Compound, Space group, Functional, Harmonic average of the effective mass of holes over crystal directions [m0], G_Hill [GPa], E_Hill [GPa], ω_max(Γ) of the simulation cell [1/cm], Isotropic Poisson ratio (VRH)
GaIBr, C2/m, HSE06+D3(BJ), 0.754, 7.08, 17.85, 305.3, 0.260